Compound & Space group & Theory & Remark & Excess enthalpy over a mechanical mixture of F-43m CsKAgBiBr$_{6}$ and F-43m CsKAgBiI$_{6}$ [meV per atom] \\
\hline
orthorhombic Ag1 Bi1 Br1 Cs1 I5 K1 & Imm2 & DFT-PBEsol & doubtful: the cell and its end members may not have kept one structure & 3.392 \\